[r2SCAN+rVV10] DyPrS₆Yb₂ (P2₁/m, monoclinic): centroid of the occupied S 3p PDOS (EF = 0) = -1.99 eV
[r2SCAN+rVV10] C₂TeY₄ (R-3m, rhombohedral): centroid of the occupied Te 5p PDOS (EF = 0) = -3.33 eV
[r2SCAN+U] Ag₃Br₆I₂Np (C2/m, monoclinic): centroid of the occupied I 5p PDOS (EF = 0) = -1.74 eV, number of 4p electrons per bromine atom in filled states = 5.3, centroid of the occupied Br 4p PDOS (EF = 0) = -2.48 eV
[r²SCAN] Y8PSe4S3 (R-3m): centroid of the occupied S 3p PDOS (EF = 0) = -5.68 eV
[r²SCAN] Ce₂CuMnS₅ (Cmc2₁, orthorhombic): centroid of the occupied Mn 3d PDOS (EF = 0) = -3.11 eV, number of 3p electrons per sulfur atom in filled states = 4.7, centroid of the occupied S 3p PDOS (EF = 0) = -3.20 eV
[r2SCAN+rVV10] BaHfSb2 (R-3m): centroid of the occupied Sb 5p PDOS (EF = 0) = -2.27 eV
[r2SCAN+rVV10] ordered La₃AsTe₁.₅Se₀.₅ (C2/m, monoclinic): centroid of the occupied As 4p PDOS (EF = 0) = -2.70 eV, number of 5s electrons per tellurium atom in filled states = 1.6, centroid of the occupied Te 5s PDOS (EF = 0) = -12.01 eV, number of 5p electrons per tellurium atom in filled states = 4.4, centroid of the occupied Te 5p PDOS (EF = 0) = -3.72 eV, number of 4p electrons per selenium atom in filled states = 4.4
[r2SCAN+rVV10] Ba₃CmSe₇ (Imm2, orthorhombic): centroid of the occupied Se 4p PDOS (EF = 0) = -1.78 eV
[r2SCAN+rVV10] La₃P₂Te (Immm, orthorhombic): centroid of the occupied Te 5s PDOS (EF = 0) = -11.91 eV, number of 5p electrons per tellurium atom in filled states = 4.3, centroid of the occupied Te 5p PDOS (EF = 0) = -3.68 eV
[r2SCAN+rVV10] Bi₅Ca₂In (Cmmm, orthorhombic): centroid of the occupied Bi 6p PDOS (EF = 0) = -2.72 eV
[r²SCAN] HfCr2CP (Cmcm): centroid of the occupied P 3p PDOS (EF = 0) = -5.37 eV
[r2SCAN+rVV10] ordered La₂SbTe₀.₅S₀.₅ (Imma, orthorhombic): centroid of the occupied Sb 5p PDOS (EF = 0) = -2.35 eV, number of 5s electrons per tellurium atom in filled states = 1.6, centroid of the occupied Te 5s PDOS (EF = 0) = -12.13 eV, number of 5p electrons per tellurium atom in filled states = 4.3, centroid of the occupied Te 5p PDOS (EF = 0) = -3.94 eV, number of 3p electrons per sulfur atom in filled states = 4.6
[r2SCAN+rVV10] NiSnTe4 (P2/m): centroid of the occupied Te 5s PDOS (EF = 0) = -11.42 eV, number of 5p electrons per tellurium atom in filled states = 4.2, centroid of the occupied Te 5p PDOS (EF = 0) = -3.11 eV
[r²SCAN] YbCrMnP2 (I-4m2): centroid of the occupied Mn 3d PDOS (EF = 0) = -3.15 eV, number of 3p electrons per phosphorus atom in filled states = 3.8, centroid of the occupied P 3p PDOS (EF = 0) = -4.18 eV
[r2SCAN+rVV10] Ce₂KS₆ (Immm, orthorhombic): centroid of the occupied S 3p PDOS (EF = 0) = -3.24 eV
[r2SCAN+rVV10] BaHfBi2 (R-3m): centroid of the occupied Bi 6p PDOS (EF = 0) = -2.29 eV